formula & symmetry & case & functional & remark & result \\
\hline
tetragonal Ta$_{4}$VMn$_{5}$ & P4/mmm & +2% biaxial strain in the (001) plane, other dimensions held & r2SCAN & - & DOS within ~0.2 eV of E$_{F}$ 0.260 states/eV per atom; energy relative to the unstrained structure 20.23 meV/atom; average of the two in-plane principal stresses (tension taken as positive) 11.33 GPa \\
Ni5CuGa4 & P4/mmm & - & WC & - & DOS within ~0.2 eV of E$_{F}$ 0.472 states/eV per atom \\
hexagonal U$_{3}$Fe$_{2}$NiAl$_{3}$ & P-62m & - & vdW-DF-cx+SOC & - & DOS within ~0.2 eV of E$_{F}$ 1.683 states/eV per atom; highest spin moment of any atom 1.043 Bohr magnetons; largest orbital moment magnitude on any atom 1.059 Bohr magnetons \\
tetragonal La$_{2}$RhPt$_{3}$Pb$_{4}$ & P-4m2 & - & BEEF-vdW & doubtful & DOS within ~0.2 eV of E$_{F}$ 0.694 states/eV per atom \\
trigonal Zr$_{2}$PdNi$_{3}$Al$_{2}$ & P3m1 & - & r2SCAN+rVV10 & doubtful: the average over energy may be far from the value at the Fermi level itself, and can even change the other way & DOS within ~0.2 eV of E$_{F}$ 0.632 states/eV per atom \\
trigonal diindium monoxide & P-3m1 & - & HSE12s & - & DOS within ~0.2 eV of E$_{F}$ 0.152 states/eV per atom; mean magnitude of the group velocity on the Fermi surface 8.688 10⁵ m/s \\
tetragonal WNi$_{8}$ & I4/mmm & +2.4% uniaxial strain along [100] & HSE06 & - & DOS within ~0.2 eV of E$_{F}$ 0.607 states/eV per atom; energy relative to the unstrained structure 4.545 meV/atom; uniaxial tensile stress (negative in compression) 4.952 GPa \\
tetragonal ScRu$_{2}$Sb$_{2}$ & I4/mmm & - & r2SCAN & - & DOS within ~0.2 eV of E$_{F}$ 0.488 states/eV per atom \\